Simulation summary

Q: What does PBEsol give for GeNb4S3Ta14W6 in P4mm, tetragonal?
A: The K0 is 180 GPa.

Q: What does r2SCAN give for Zr5CN4 in R-3m?
A: The K0 is 255 GPa.

Q: What does r2SCAN+rVV10 give for Mg2RhGa in P63/mmc?
A: The K0 is 91 GPa.

Q: What does r2SCAN give for Al2LiO8V3 in R-3m, rhombohedral?
A: The K0 is 199 GPa.